First-principles data

Within BEEF-vdW, a Vac_{Ba}⁰ center (site 1 of 2) in trigonal Ba3 Li1 Nb2 O9 (No. 164) (45-atom cell, chemical potentials of the pure elements) (remark: doubtful: it includes the strain energy of another functional's geometry) is found to have a defect formation energy of 9.3 eV.
Within PET-MAD-S 1.6 (machine-learned potential), an Al_{Cu}⁰ center (next to 3 Al, 6 Cu and 3 Ni) in rhombohedral Al2 Cu2 Ni1 (No. 160) (35-atom cell, chemical potentials of the pure elements) is found to have a defect formation energy of -0.7 eV.
A neutral Sr vacancy in SrPtZn (P4/nmm) (24-atom cell, from the pure elements) was studied in HSE06 (remark: doubtful: it includes the strain energy of another functional's geometry), where its defect formation energy equals 2.6 eV.
A Vac_{Ba}⁰ center in tetragonal Ba4 P2 S1 (No. 141) (28-atom cell, chemical potentials of the pure elements) was studied in SevenNet-0 (machine-learned potential), where its defect formation energy equals 3.4 eV.
Within HSE06, a Vac_{Ca}⁰ center (17-fold site) in triclinic Ag4 Al7 Ca3 (No. 2) (28-atom cell, chemical potentials of the pure elements) (remark: doubtful: it includes the strain energy of another functional's geometry) is found to have a defect formation energy of 2.4 eV.
A Ge_{Ir}⁰ center (6-fold site) in cubic Ge6 Ir7 Ti4 (No. 229) (34-atom cell, chemical potentials of the pure elements) was studied in MS-B86bl (remark: doubtful: it includes the strain energy of another functional's geometry), where its defect formation energy equals 4.7 eV.
A Pbᵢ⁰ center in monoclinic Pb6 S1 Se3 Te2 (No. 12) (36-atom cell, chemical potentials of the pure elements) was studied in r2SCAN+rVV10 (remark: doubtful), where its defect formation energy equals 2.3 eV.
Within MACE-MPA-0 (machine-learned potential), a neutral Si vacancy (site 1 of 2) in NpSi3 (P4/mmm) (32-atom cell, Si-rich) is found to have a defect formation energy of 1.1 eV.
An Ir_{Rh}⁰ center in tetragonal Ba1 Ir1 P2 Rh1 (No. 119) (25-atom cell, chemical potentials of the pure elements) was studied in HSE06 (remark: doubtful: it includes the strain energy of another functional's geometry), where its defect formation energy equals 0.4 eV.
Within PET-MAD-S 1.6 (machine-learned potential), a Vac_{Sn}⁰ center in rhombohedral Ge11 Sn1 (No. 146) (48-atom supercell, Sn-rich conditions) is found to have a defect formation energy of 2.4 eV.
Within r2SCAN+D3(BJ), an Au_{K}⁰ center (site 3 of 3) in monoclinic Au2 Cs1 K3 Sb2 (No. 6) (32-atom cell, chemical potentials of the pure elements) is found to have a defect formation energy of 1.0 eV.
Within HSE06, a neutral As vacancy (next to 3 Sc and 3 Y) in Y5Sc3As8 (R-3m) (32-atom cell, from the pure elements) (remark: doubtful: it includes the strain energy of another functional's geometry) is found to have a defect formation energy of 3.5 eV.